Computed values

Formula & Case & Functional & Remark & Result \\
\hline
the reaction Rh(chd)* → Rh* + chd* on Rh(211) & chd: 1,3-cyclohexadiene & harmonic transition-state theory on r2SCAN+rVV10//rev-vdW-DF2 & the same calculation in rev-vdW-DF2 missed its lab check on barriers; the slab's lower magnetic state isn't used & log10(k$_{f}$/s⁻¹) at 200 °C 5.2; log10(k$_{f}$/s⁻¹) at 300 °C 6.4; log10(k$_{f}$/s⁻¹) at 400 °C 7.3; base-10 logarithm of the per-site reverse rate constant in s⁻¹ at 300 °C and unit coverages 6.2 \\
reaction HI* + Cl* → HCl* + I* on Mo(110) & - & harmonic transition-state theory on optB88-vdW//rev-vdW-DF2 & the same calculation in rev-vdW-DF2 missed its lab check on barriers & lg(k$_{f}$/s⁻¹) at 200 °C, site-normalised, unit coverages 10.8; lg(k$_{f}$/s⁻¹) at 300 °C, site-normalised, unit coverages 11.2; lg(k$_{f}$/s⁻¹) at 400 °C, site-normalised, unit coverages 11.4; base-10 logarithm of the per-site reverse rate constant in s⁻¹ at 300 °C and unit coverages 10.4 \\
reaction Zr(CH3)* → Zr* + CH3* on Si-terminated ZrSi2(021) (axes c < a < b) & - & harmonic transition-state theory on r2SCAN+rVV10//rev-vdW-DF2 & the same calculation in rev-vdW-DF2 missed its lab check on barriers; an earlier saddle may be higher & log10(k$_{f}$/s⁻¹) at 200 °C 8.7; log10(k$_{f}$/s⁻¹) at 300 °C 9.1; log10(k$_{f}$/s⁻¹) at 400 °C 9.4; base-10 logarithm of the per-site reverse rate constant in s⁻¹ at 300 °C and unit coverages 6.6 \\
dissociation of Al(CH$_{3}$CH(CH$_{3}$)O)Cl$_{2}$* into Al(CH$_{3}$CH(CH$_{3}$)O)Cl* and Cl* on Al-terminated γ-TiAl(110) & - & harmonic transition-state theory on RPBE//rev-vdW-DF2 & - & log10(k$_{f}$/s⁻¹) at 200 °C 9.9; log10(k$_{f}$/s⁻¹) at 300 °C 10.5; log10(k$_{f}$/s⁻¹) at 400 °C 10.8; base-10 logarithm of the per-site reverse rate constant in s⁻¹ at 300 °C and unit coverages 11.9; common logarithm of the reaction probability per molecule striking the surface from the gas at 300 °C 0.0 \\
reaction Ti(CH3CH(CH3)OH)(CH3CH(CH3)O)(NH2)* → Ti(CH3CH(CH3)O)(NH2)* + CH3CH(CH3)OH* on N/Ti-terminated TiN(100) & - & harmonic transition-state theory on r2SCAN+rVV10//rev-vdW-DF2 & the same calculation in rev-vdW-DF2 missed its lab check on barriers & log10(k$_{f}$/s⁻¹) at 200 °C 9.6; log10(k$_{f}$/s⁻¹) at 300 °C 10.2; log10(k$_{f}$/s⁻¹) at 400 °C 10.6; base-10 logarithm of the per-site reverse rate constant in s⁻¹ at 300 °C and unit coverages 10.1 \\
surface dissociation step CH$_{2}$CCHCCH$_{2}$* + * → CH$_{2}$CCHCCH* + H* on Al/Rh-terminated RhAl(110) & - & harmonic transition-state theory on RPBE//rev-vdW-DF2 & the barrier may be far too high, as the path may not begin at the reactant's lowest pose & log10(k$_{f}$/s⁻¹) at 200 °C 5.6; log10(k$_{f}$/s⁻¹) at 300 °C 6.9; log10(k$_{f}$/s⁻¹) at 400 °C 7.9; base-10 logarithm of the per-site reverse rate constant in s⁻¹ at 300 °C and unit coverages 7.2 \\
Ir(CH$_{2}$CHCH$_{2}$)$_{3}$* + O* -> Ir(CH$_{2}$CHCH$_{2}$)$_{2}$(CH$_{2}$CHCH)* + OH* on Ir (111) & - & harmonic transition-state theory on rev-vdW-DF2 & this method missed its lab check on barriers & lg(k$_{f}$/s⁻¹) at 200 °C, site-normalised, unit coverages 5.0; lg(k$_{f}$/s⁻¹) at 300 °C, site-normalised, unit coverages 6.4; lg(k$_{f}$/s⁻¹) at 400 °C, site-normalised, unit coverages 7.4; base-10 logarithm of the per-site reverse rate constant in s⁻¹ at 300 °C and unit coverages -13.9 \\
reaction Ru(dmbd)* → Ru(CH3C(CH)C(CH2)CH3)* + H* on Ru(10-15) & dmbd: 2,3-dimethylbutadiene & harmonic transition-state theory on r2SCAN+rVV10//rev-vdW-DF2 & the same calculation in rev-vdW-DF2 missed its lab check on barriers & log10(k$_{f}$/s⁻¹) at 200 °C 7.2; log10(k$_{f}$/s⁻¹) at 300 °C 8.3; log10(k$_{f}$/s⁻¹) at 400 °C 9.1; base-10 logarithm of the per-site reverse rate constant in s⁻¹ at 300 °C and unit coverages 6.1 \\
TiSi$_{2}$(131) surface step CH$_{3}$(ad) → CH$_{2}$(ad) + H(ad) (Strukturbericht C54, Si/Ti-terminated, cell edges a < b < c) & - & harmonic transition-state theory on rev-vdW-DF2 & this method missed its lab check on barriers & log10(k$_{f}$/s⁻¹) at 200 °C 5.5; log10(k$_{f}$/s⁻¹) at 300 °C 6.7; log10(k$_{f}$/s⁻¹) at 400 °C 7.6; base-10 logarithm of the per-site reverse rate constant in s⁻¹ at 300 °C and unit coverages 5.9 \\
CH$_{3}$* + O* -> CH$_{2}$* + OH* on W (110) & - & harmonic transition-state theory on rev-vdW-DF2 & this method missed its lab check on barriers & lg(k$_{f}$/s⁻¹) at 200 °C, site-normalised, unit coverages -0.7; lg(k$_{f}$/s⁻¹) at 300 °C, site-normalised, unit coverages 1.7; lg(k$_{f}$/s⁻¹) at 400 °C, site-normalised, unit coverages 3.4; base-10 logarithm of the per-site reverse rate constant in s⁻¹ at 300 °C and unit coverages 8.9 \\
the reaction Al(N(CH3)2)2Cl* → Al(N(CH3)2)Cl* + N(CH3)2* on Al-terminated Al3Ta(110) & - & harmonic transition-state theory on optB88-vdW//rev-vdW-DF2 & the same calculation in rev-vdW-DF2 missed its lab check on barriers & log10(k$_{f}$/s⁻¹) at 200 °C 3.0; log10(k$_{f}$/s⁻¹) at 300 °C 4.8; log10(k$_{f}$/s⁻¹) at 400 °C 6.0; base-10 logarithm of the per-site reverse rate constant in s⁻¹ at 300 °C and unit coverages 7.4; common logarithm of the reaction probability per molecule striking the surface from the gas at 300 °C 0.0 \\
decomposition step of surface-bound cyclic CH$_{2}$CH$_{2}$CH$_{2}$CHCH to cyclic CH$_{2}$CH$_{2}$CHCHCH plus adsorbed H on Al/Ir-terminated IrAl(110) & - & harmonic transition-state theory on r2SCAN+rVV10//rev-vdW-DF2 & the same calculation in rev-vdW-DF2 missed its lab check on barriers & log10(k$_{f}$/s⁻¹) at 200 °C 5.8; log10(k$_{f}$/s⁻¹) at 300 °C 7.2; log10(k$_{f}$/s⁻¹) at 400 °C 8.1; base-10 logarithm of the per-site reverse rate constant in s⁻¹ at 300 °C and unit coverages 4.6; common logarithm of the reaction probability per molecule striking the surface from the gas at 300 °C 0.0 \\